Computed values

Q: What does G0W0@r²SCAN give for Mg2SnSiP4 (I-4) (start: r²SCAN)?
A: The minimum over k of Ec(k) − Ev(k) in r2SCAN-based G0W0 is 2.55 eV and the difference between the direct and fundamental band gaps (G0W0 from r2SCAN) is 0.00 eV.

Q: What does G0W0@r²SCAN give for SnGeO4 (Cmmm) (start: r²SCAN)?
A: The minimum over k of Ec(k) − Ev(k) in r2SCAN-based G0W0 is 3.61 eV and the difference between the direct and fundamental band gaps (G0W0 from r2SCAN) is 0.00 eV.

Q: What does G0W0@r²SCAN give for Sr2Zr7O16 (R-3) (start: r²SCAN)?
A: The minimum over k of Ec(k) − Ev(k) in r2SCAN-based G0W0 is 6.27 eV and the difference between the direct and fundamental band gaps (G0W0 from r2SCAN) is 0.14 eV.

Q: What does G0W0@r²SCAN give for monoclinic silver antimony sulfide (C2/c) (start: r²SCAN)?
A: The minimum over k of Ec(k) − Ev(k) in r2SCAN-based G0W0 is 2.16 eV and the difference between the direct and fundamental band gaps (G0W0 from r2SCAN) is 0.13 eV.
When AgSbS2 (C2/c) is measured, the band gap is 1.7 eV (miargyrite).

Task: estimate the G0W0@r²SCAN result for Ga2TeSe2 (I41md) (start: r²SCAN).
Answer: minimum over k of Ec(k) − Ev(k) in r2SCAN-based G0W0 3.12 eV and difference between the direct and fundamental band gaps (G0W0 from r2SCAN) 0.14 eV

Task: estimate the G0W0@r²SCAN result for 4H-silicon carbide (start: r²SCAN).
Answer: minimum over k of Ec(k) − Ev(k) in r2SCAN-based G0W0 4.70 eV and difference between the direct and fundamental band gaps (G0W0 from r2SCAN) 1.24 eV
As measured, SiC (3C, F-43m) has a smallest direct gap of 6.0 eV (298 K).

Task: estimate the G0W0@r²SCAN result for GaGeO3 (P-31m) (start: r²SCAN).
Answer: minimum over k of Ec(k) − Ev(k) in r2SCAN-based G0W0 4.75 eV and difference between the direct and fundamental band gaps (G0W0 from r2SCAN) 0.08 eV

Q: What does G0W0@r²SCAN give for BaSrCaMoO6 (F-43m) (start: r²SCAN)?
A: The minimum over k of Ec(k) − Ev(k) in r2SCAN-based G0W0 is 3.95 eV and the difference between the direct and fundamental band gaps (G0W0 from r2SCAN) is 0.06 eV.

Task: estimate the G0W0@r²SCAN result for rhombohedral samarium oxyfluoride (start: r²SCAN) (remark: 4f levels left out).
Answer: minimum over k of Ec(k) − Ev(k) in r2SCAN-based G0W0 7.20 eV and difference between the direct and fundamental band gaps (G0W0 from r2SCAN) 0.00 eV